Calculated properties

r2SCAN with HSE06 band edges run on YAl3N4 [Cm], Ga incorporated on the Al sublattice, ordered alloy, 2a site coordinated by 4 N at an average distance of 1.96 Å, under the growth conditions most favorable for this defect, Δμ_Ga = 0 eV and Δμ_Al = -1.96 eV relative to the elemental phases (remark: a lower state may be missing; the host itself is unstable; the chemical potentials are unsure; not checked against measurements) finished: formation energy with Fermi level at valence band top (charge 0) = -0.21 eV, formation energy with Fermi level at valence band top (charge -1) = 3.94 eV, formation energy with Fermi level at valence band top (charge -2) = 7.38 eV, formation energy with Fermi level in mid gap = -0.21 eV
r2SCAN+rVV10 with HSE06 band edges run on 2H-MoS2, N interstitial, under the most favourable growth conditions for the dopant, Δμ_N = -1.03 eV relative to the elemental phase (remark: a lower state may be missing; not checked against measurements) finished: formation energy with Fermi level at valence band top (charge +1) = 3.72 eV, formation energy with Fermi level at valence band top (charge 0) = 3.64 eV, formation energy with Fermi level at valence band top (charge -1) = 4.31 eV, formation energy with Fermi level in mid gap = 3.57 eV
r2SCAN with HSE06 band edges run on GaAs, W incorporated on the Ga sublattice, under the most favourable growth conditions for the dopant, Δμ_W = 0 eV and Δμ_Ga = -0.75 eV relative to the elemental phases (remark: the defect may not keep this charge in a larger cell; not checked against measurements) finished: formation energy with Fermi level at valence band top (charge -2) = 5.94 eV
r2SCAN with HSE06 band edges run on zincblende AlP [F-43m], O incorporated on the P sublattice, under the most favourable growth conditions for the dopant, Δμ_O = -5.51 eV and Δμ_P = -1.49 eV relative to the elemental phases (remark: not checked against measurements) finished: formation energy with Fermi level at valence band top (charge +1) = 1.14 eV, formation energy with Fermi level at valence band top (charge -1) = 4.99 eV
HSE06 run on 3C-SiC, Y incorporated on the C sublattice, chemical potentials referenced to the elemental phases (remark: a hybrid suits this metal reservoir poorly; not checked against measurements) finished: formation energy with Fermi level at valence band top (charge 0) = 10.24 eV
r2SCAN with HSE06 band edges run on monoclinic HfO2, Bi incorporated on the Hf sublattice, under the most favourable growth conditions for the dopant, Δμ_Bi = -1.56 eV and Δμ_Hf = -9.21 eV relative to the elemental phases (remark: not checked against measurements) finished: formation energy with Fermi level at valence band top (charge +1) = -0.28 eV, formation energy with Fermi level at valence band top (charge 0) = 1.63 eV, formation energy with Fermi level at valence band top (charge -1) = 3.54 eV, formation energy with Fermi level in mid gap = 0.70 eV
r2SCAN with HSE06 band edges + a hydrogenic model with r2SCAN's band mass run on Ta3N5 [Cmcm], interstitial Na, with chemical potentials relative to the elements of -0.72 eV for Na (remark: a lower state may be missing; not checked against measurements) finished: formation energy with Fermi level at valence band top (charge 0) = 0.36 eV
r2SCAN with HSE06 band edges run on ferroelectric LiNbO3 [R3c], B incorporated on the Li sublattice, under the most favourable growth conditions for the dopant, Δμ_B = -1.21 eV and Δμ_Li = -1.97 eV relative to the elemental phases (remark: not checked against measurements) finished: formation energy with Fermi level at valence band top (charge +2) = -6.30 eV, formation energy with Fermi level in mid gap = -1.27 eV
r2SCAN with HSE06 band edges run on anatase TiO2 [I41/amd], W interstitial, under the most favourable growth conditions for the dopant, Δμ_W = 0 eV relative to the elemental phase (remark: a lower state may be missing; not checked against measurements) finished: formation energy with Fermi level at valence band top (charge +4) = -10.57 eV, formation energy with Fermi level at valence band top (charge +3) = -7.40 eV, formation energy with Fermi level at valence band top (charge +2) = -4.30 eV
r2SCAN with HSE06 band edges run on monoclinic ZrO2, As interstitial, under the most favourable growth conditions for the dopant, Δμ_As = 0 eV relative to the elemental phase (remark: a lower state may be missing; not checked against measurements) finished: formation energy with Fermi level at valence band top (charge +3) = -4.08 eV, formation energy with Fermi level at valence band top (charge +2) = -0.48 eV, formation energy with Fermi level at valence band top (charge +1) = 1.74 eV, formation energy with Fermi level at valence band top (charge -1) = 9.73 eV, formation energy with Fermi level at valence band top (charge -2) = 14.23 eV, formation energy with Fermi level at valence band top (charge -3) = 18.08 eV
r2SCAN+rVV10 with HSE06 band edges + a hydrogenic model with r2SCAN's band mass run on α-SnO, Li incorporated on the Sn sublattice, under the most favourable growth conditions for the dopant, Δμ_Li = -1.95 eV and Δμ_Sn = 0 eV relative to the elemental phases (remark: an unsure finite-size correction; not checked against measurements) finished: formation energy with Fermi level at valence band top (charge 0) = 0.51 eV
r2SCAN with HSE06 band edges run on Si2ON2 [Cmc21], K on Si's site, in the growth that favours it most, with chemical potentials relative to the elements of -1.05 eV for K and -1.6 eV for Si (remark: not converged with the cell's size; not checked against measurements) finished: formation energy with Fermi level at valence band top (charge +2) = 7.55 eV, formation energy with Fermi level at valence band top (charge +1) = 8.64 eV, formation energy with Fermi level at valence band top (charge 0) = 10.45 eV, formation energy with Fermi level at valence band top (charge -1) = 11.77 eV, formation energy with Fermi level at valence band top (charge -2) = 14.51 eV, formation energy with Fermi level in mid gap = 7.90 eV
HSE06 run on 2H-WSe2, Ge incorporated on the W sublattice, chemical potentials referenced to the elemental phases (remark: a lower state may be missing; a hybrid suits this metal reservoir poorly; not checked against measurements) finished: formation energy with Fermi level at valence band top (charge +1) = 4.55 eV, formation energy with Fermi level at valence band top (charge 0) = 4.71 eV
r2SCAN+rVV10 with HSE06 band edges run on tungstenite (WS2) [P63/mmc], P incorporated on the W sublattice, under the most favourable growth conditions for the dopant, Δμ_P = -0.33 eV and Δμ_W = -2.43 eV relative to the elemental phases (remark: not checked against measurements) finished: formation energy with Fermi level at valence band top (charge +1) = 3.30 eV, formation energy with Fermi level at valence band top (charge 0) = 3.23 eV, formation energy with Fermi level at valence band top (charge -1) = 3.63 eV, formation energy with Fermi level in mid gap = 2.84 eV
r2SCAN with HSE06 band edges run on GeSi3 [P-4m2], Ga incorporated on the Ge sublattice, alloy with ordered site occupancies, growth conditions best suited to forming the defect, μ_Ga − μ_Ga(elemental) = 0 eV, μ_Ge − μ_Ge(elemental) = 0 eV (remark: not checked against measurements) finished: formation energy with Fermi level at valence band top (charge -1) = 0.90 eV, formation energy with Fermi level in mid gap = 0.44 eV
r2SCAN with HSE06 band edges run on tetragonal BaTiO3, Mg interstitial, under the most favourable growth conditions for the dopant, Δμ_Mg = -0.55 eV relative to the elemental phase (remark: the perfect host is probably unstable at 0 K; a lower state may be missing; not checked against measurements) finished: formation energy with Fermi level at valence band top (charge +2) = -3.53 eV, formation energy with Fermi level in mid gap = -0.22 eV